alpha-aluminium oxide (space group R-3c), Cl_O–Hf_Al complex, charge +1, spin 1/2, about C1 symmetry, nucleus: Al with 5 O at 1.77 to 2.04 Å and 1 Cl at 2.13 Å, 4.06 Å from the atom with the most spin by PBEsol on HSE06 geometries (remark: the isotropic part lacks core polarization) => isotropic component of the aluminum-27 hyperfine interaction 76.0 MHz, axial part b of the aluminum-27 hyperfine interaction (A∥ = A_iso + 2b) 2.96 MHz